First-principles data

Crystal & System & Functional & Remark & Result \\
\hline
acetic acid adsorbed on hydroxylated monoclinic ZrO2(001), with 7.5 bridging OH per nm² & not dissociated, surface concentration 0.93E14 cm-2 & r2SCAN+rVV10 & at best metastable, as a reacted form is lower in r2SCAN+rVV10 & d_min(O_ads-Zr_surf) 2.32 Å; shortest H···O hydrogen-bond distance in O-H···O, adsorbate as donor 1.53 Å; largest O-H bond length change upon adsorption 0.062 Å; largest C-O bond length change upon adsorption -0.059 Å; maximum change in C–C bond length upon adsorption -0.006 Å \\
EtOH adsorbate on bare ZrN(100) & not dissociated, surface concentration 0.73E14 cm-2 & vdW-DF2 & - & d_min(O_ads-Zr_surf) 2.45 Å \\